Computed values

Compound & Symmetry & Case & Theory & Remark & Highest-frequency Γ mode without LO–TO splitting [1/cm] \\
\hline
TiCuIn & P63mc & on the lattice of HfCuIn & PBEsol & without LO-TO splitting & 212 \\
Cu$_{4}$RhTi & F-43m, no. 216 & - & PET-OMAD-S (machine-learned potential) & without LO-TO splitting & 404 \\
HfGe$_{2}$TiO$_{8}$ & Cmm2, no. 35 & - & r2SCAN & without LO-TO splitting & 833 \\
CoLaAs & I4$_{1}$md, no. 109 & - & HSE06 & without LO-TO splitting & 250 \\
AgSiSb & R3m, no. 160 & - & PBEsol & without LO-TO splitting & 408 \\
Ru$_{5}$Ag$_{2}$ & I4/mmm, no. 139 & - & r2SCAN & without LO-TO splitting & 224 \\
GaVZr & I4/mmm, no. 139 & - & PBEsol & without LO-TO splitting & 271 \\
silver sulphide (Ag$_{2}$S) & P2$_{1}$2$_{1}$2$_{1}$, no. 19 & - & PET-OMAD-S (machine-learned potential) & without LO-TO splitting & 254 \\